First-principles data

YAlHf<sub>2</sub>O<sub>7</sub> (Cmcm, #63), Cl at an interstitial site (Cl<sub>i</sub>); r2SCAN, against HSE06's band edges; E<sub>C</sub> − E<sub>D</sub> 3.77 eV; acceptor CTL w.r.t. VBM 2.51 eV; deepest defect transition level, from the nearer of the VBM and CBM 2.51 eV
monoclinic double perovskite strontium yttrium niobate, Cl at an interstitial site (Cl<sub>i</sub>); r2SCAN, against HSE06's band edges; E<sub>C</sub> − E<sub>D</sub> 2.80 eV; acceptor CTL w.r.t. VBM 2.09 eV; deepest defect transition level, from the nearer of the VBM and CBM 2.09 eV
zinc aluminum telluride (ZnAl<sub>2</sub>Te<sub>4</sub>) (I-4, #82), H at an interstitial site (H<sub>i</sub>); r2SCAN, against HSE06's band edges; E<sub>C</sub> − E<sub>D</sub> 1.38 eV; acceptor CTL w.r.t. VBM 1.13 eV; deepest defect transition level, from the nearer of the VBM and CBM 1.13 eV; defect formation energy of the +1 hydrogen interstitial at the valence band edge with respect to gaseous H<sub>2</sub> 0.71 eV
Ca2ZnAs2 (Cmc21), interstitial H; r2SCAN+rVV10, against HSE06's band edges; E<sub>C</sub> − E<sub>D</sub> 0.97 eV; acceptor CTL w.r.t. VBM 0.57 eV; deepest defect transition level, from the nearer of the VBM and CBM 0.57 eV; H⁺ interstitial formation energy at the valence band edge 0.92 eV
BeSiB<sub>2</sub>N<sub>4</sub> (I-4, #82), F at an interstitial site (F<sub>i</sub>); r2SCAN, against HSE06's band edges; E<sub>C</sub> − E<sub>D</sub> 2.35 eV; acceptor CTL w.r.t. VBM 3.26 eV; deepest defect transition level, from the nearer of the VBM and CBM 2.35 eV
bismuth scandate (BiScO<sub>3</sub>) (Pnma, #62), Na at an interstitial site (Na<sub>i</sub>); r2SCAN, against HSE06's band edges; E<sub>C</sub> − E<sub>D</sub> 0.74 eV; acceptor CTL w.r.t. VBM 3.08 eV; deepest defect transition level, from the nearer of the VBM and CBM 0.74 eV
Be<sub>8</sub>Hg<sub>2</sub>Po<sub>7</sub>Te<sub>3</sub> (P1, #1), H at an interstitial site (H<sub>i</sub>); r2SCAN, against HSE06's band edges; E<sub>C</sub> − E<sub>D</sub> 1.51 eV; acceptor CTL w.r.t. VBM 0.47 eV; deepest defect transition level, from the nearer of the VBM and CBM 0.47 eV; H⁺ interstitial formation energy at the valence band edge 1.31 eV
BeAl2O4 (Pnma), interstitial Cl; r2SCAN+rVV10, against HSE06's band edges; E<sub>C</sub> − E<sub>D</sub> 4.28 eV; acceptor CTL w.r.t. VBM 4.09 eV; deepest defect transition level, from the nearer of the VBM and CBM 4.09 eV